Calculated properties

amorphous silicon aluminum magnesium oxide (Si0.62Al0.28Mg0.1O1.76) | r2SCAN+rVV10 (remark: a learned potential made the glass) | density: 2.533 g/cm³ | Young's modulus: 83.0 GPa | mean coordination of the cations: 4.18 | mean bond length: 1.723 Å | formation energy: -3.00 eV/atom
amorphous hafnium tantalum aluminum oxide (Hf0.61Ta0.33Al0.06O2.135) | r2SCAN+rVV10 (remark: a learned potential made the glass) | density: 8.640 g/cm³ | Young's modulus: 133 GPa | mean coordination of the cations: 6.09 | mean bond length: 2.055 Å | formation energy: -3.45 eV/atom
amorphous Fe44Co33P23 | r2SCAN meta-GGA (remark: a learned potential made the glass) | density: 7.442 g/cm³ | mean coordination: 12.1 | mean bond length: 2.527 Å | formation energy: -0.155 eV/atom
amorphous Al60Y26Si14 oxynitride with 32% N | r2SCAN meta-GGA (remark: a learned potential made the glass) | static dielectric constant: 12.3
amorphous Si89Al11 oxynitride with 65% N | r2SCAN meta-GGA (remark: a learned potential made the glass) | static dielectric constant: 7.53
amorphous hafnium zirconium barium oxide (Hf0.54Zr0.35Ba0.11O1.89) | r2SCAN+rVV10 (remark: a learned potential made the glass) | density: 7.449 g/cm³ | Young's modulus: 125 GPa | mean coordination of the cations: 6.59 | mean bond length: 2.222 Å | formation energy: -3.67 eV/atom
amorphous SiMgON (33.5 at.% Si, 8.9 at.% Mg, 20.7 at.% O and 36.8 at.% N) | r2SCAN+rVV10 (remark: a learned potential made the glass) | density: 2.939 g/cm³ | Young's modulus: 189 GPa | mean coordination of the cations: 4.23 | mean bond length: 1.819 Å | formation energy: -1.73 eV/atom
amorphous SiB0.234C0.34N0.553 (mass density 2.835 g cm⁻³) | r2SCAN meta-GGA (remark: a learned potential made the glass) | static dielectric constant: 12.7
amorphous LaSiON (20.6 at.% La, 20.6 at.% Si, 31.7 at.% O and 27 at.% N) | r2SCAN with HSE06's shift (remark: a learned potential made the glass) | calculated Tauc gap: 3.93 eV | refractive index at 633 nm: 2.085
amorphous Ti78Si22 oxide | r2SCAN+rVV10 (remark: a learned potential made the glass) | density: 3.472 g/cm³ | Young's modulus: 103 GPa | mean coordination of the cations: 5.10 | mean bond length: 1.870 Å | formation energy: -3.20 eV/atom
amorphous lanthanum hafnium zirconium oxide (La0.63Hf0.21Zr0.16O1.685) | r2SCAN+rVV10 (remark: a learned potential made the glass) | density: 6.753 g/cm³ | Young's modulus: 99.1 GPa | mean coordination of the cations: 6.54 | mean bond length: 2.354 Å | formation energy: -3.73 eV/atom
amorphous Si50Y40Ca10 oxide | r2SCAN with HSE06's shift (remark: a learned potential made the glass) | calculated Tauc gap: 6.21 eV | refractive index at 633 nm: 1.731
amorphous Ga-Al-In-O (cation ratio Ga:Al:In = 49:29:22) | r2SCAN meta-GGA (remark: a learned potential made the glass) | static dielectric constant: 11.6
amorphous Te-Ge (33 at.% Ge, balance Te) | r2SCAN with HSE06's shift (remark: a learned potential made the glass) | refractive index at 1550 nm: 4.642
amorphous SiN0.923 (mass density 2.875 g cm⁻³) | r2SCAN meta-GGA (remark: a learned potential made the glass) | static dielectric constant: 10.2
amorphous Fe-P-B (19 at.% P and 6 at.% B, balance Fe) | r2SCAN meta-GGA (remark: a learned potential made the glass) | density: 7.039 g/cm³ | mean coordination: 12.0 | mean bond length: 2.523 Å | formation energy: -0.112 eV/atom